Simulation summary

[vdW-DF3-opt1] (110) intermetallic MgTaIr2 surface (space group P4/mmm, No. 123), 6.3 Å film: E_vac − EF = 4.82 eV
[SCAN+rVV10] (100) intermetallic Y2Pt2In surface (space group P4/mbm, No. 127), 11.5 Å film: E_vac − EF = 3.33 eV
[HISS] (110) intermetallic Y3Cu4Zn2 surface (space group C2/m, No. 12), 3.9 Å film: E_vac − EF = 2.90 eV
[HSE03] NbTi2Mo2S10 (niobium titanium molybdenum sulfide) (space group Cm, No. 8), free-standing 2D crystal, 1 layer: E_vac − EF = 6.17 eV
[r2SCAN] Ag8Al3 (space group C2/m), (100) surface, 8.8 Å film: E_vac − EF = 4.17 eV
[r2SCAN+rVV10] (100) LaRh2B2N surface (space group I4/mmm, No. 139), 9.7 Å film: E_vac − EF = 3.93 eV
[PBEsol] ThPd2Ge2 (thorium palladium germanide), (100) thin film, about 8 Å thick, with Si for the outermost Ge: E_vac − EF = 4.22 eV
[HSE06] (100) InAl4PSb4 surface (space group I-4, No. 82), 4.8 Å film (remark: doubtful): E_vac − EF = 5.09 eV
[GAM] (10-11) intermetallic VW8Mo4 surface (space group R-3m, No. 166), 11.4 Å film: E_vac − EF = 3.96 eV
[r2SCAN] (100) intermetallic Mg2LaZn2 surface (space group I4/mmm, No. 139), 8.6 Å film: E_vac − EF = 3.32 eV
[BEEF-vdW] intermetallic BaMgAu, (101) thin film, about 12 Å thick (on the ordered crystal's own axes): E_vac − EF = 3.58 eV
[PBEsol] HfGe2 (hafnium germanide) (space group P6222, No. 180), (0001) surface, 21.0 Å film: E_vac − EF = 3.84 eV